Calculated properties

HLE16 predicts that AsAuSn (No. 160) has a reciprocal of the direction-averaged inverse hole effective mass of 0.166 m_0.

r2SCAN meta-GGA gives Na2PS4Sc (No. 10) a reciprocal of the direction-averaged inverse hole effective mass of 0.406 m_0.

HISS gives Cd3GaIn2P3Se3 (No. 8) a reciprocal of the direction-averaged inverse hole effective mass of 0.237 m_0, a G_Hill of 30.09 GPa, a VRH-averaged elastic modulus E of 78.56 GPa, a Γ-point frequency of the computational cell's topmost phonon branch of 362.4 cm-1, an energy relative to the composition-weighted average of CdInPSe and CdGaPSe in their R3m forms of -2.468 meV per atom and a VRH Poisson's ratio of 0.305.

r2SCAN+D3(BJ) gives Sr4TeSe3 (Pmmm) a reciprocal of the direction-averaged inverse hole effective mass of 0.456 m_0.

GGA-PBEsol gives Rb4SSe (No. 166) (remark: doubtful) a reciprocal of the direction-averaged inverse hole effective mass of 2.606 m_0.

mBEEF predicts that Mg2Pb4SSe4Te (No. 12) has a reciprocal of the direction-averaged inverse hole effective mass of 0.217 m_0.

r2SCAN meta-GGA gives AgCuSeSiTe3Zn (No. 1) a reciprocal of the direction-averaged inverse hole effective mass of 0.248 m_0, a Γ-point frequency of the computational cell's topmost phonon branch of 349.5 cm-1 and an energy relative to the composition-weighted average of AgCuZnSiSe4 and AgCuZnSiTe4 in their I-4 forms of 10.69 meV per atom.

GGA-PBEsol predicts that CsH2I4Rb (No. 97) has a reciprocal of the direction-averaged inverse hole effective mass of 0.823 m_0, a G_Hill of 4.49 GPa, a VRH-averaged elastic modulus E of 11.62 GPa, an elastic stiffness constant C11 of 16.41 GPa and an elastic stiffness constant C12 of 9.21 GPa.

r2SCAN meta-GGA predicts that Ba6BiBr3Sb2 (No. 12) (remark: doubtful) has a reciprocal of the direction-averaged inverse hole effective mass of 0.686 m_0.

PBEsol+SOC predicts that InN2Sc (No. 160) has a reciprocal of the direction-averaged inverse hole effective mass of 0.922 m_0.

PBEsol+D3(BJ)-ATM gives Rb2Mg2H4ClF (I4/mmm) a reciprocal of the direction-averaged inverse hole effective mass of 0.596 m_0, a G_Hill of 29.99 GPa, a VRH-averaged elastic modulus E of 72.98 GPa, a Γ-point frequency of the computational cell's topmost phonon branch of 1128 cm-1, a VRH Poisson's ratio of 0.217 and a polycrystalline longitudinal sound velocity of 5.239 km s⁻¹.

rev-vdW-DF2 gives AlAuS2 (No. 166) a reciprocal of the direction-averaged inverse hole effective mass of 0.627 m_0, a G_Hill of 29.83 GPa, a VRH-averaged elastic modulus E of 79.85 GPa, an elastic stiffness constant C11 of 113.5 GPa and an elastic stiffness constant C12 of 36.30 GPa.

DFT-LDA gives Rb2K2BeAs2 (R-3m) a reciprocal of the direction-averaged inverse hole effective mass of 1.465 m_0.

GGA-PBEsol gives AsBeRb (No. 187) a reciprocal of the direction-averaged inverse hole effective mass of 0.374 m_0, a G_Hill of 29.99 GPa, a VRH-averaged elastic modulus E of 72.22 GPa, an elastic stiffness constant C11 of 111.9 GPa and an elastic stiffness constant C12 of 27.29 GPa.

DFT-LDA gives AsGaO4 (No. 65) a reciprocal of the direction-averaged inverse hole effective mass of 1.275 m_0, a G_Hill of 87.97 GPa, a VRH-averaged elastic modulus E of 232.0 GPa, a VRH Poisson's ratio of 0.318 and a polycrystalline longitudinal sound velocity of 7.375 km s⁻¹.

r2SCAN meta-GGA gives Cd2Mg3S2Se4Zn (No. 1) a reciprocal of the direction-averaged inverse hole effective mass of 0.462 m_0, a Γ-point frequency of the computational cell's topmost phonon branch of 350.2 cm-1 and an energy relative to the composition-weighted average of CdZn2SSe2 and CdMg2SSe2 in their Imm2 forms of 4.402 meV per atom.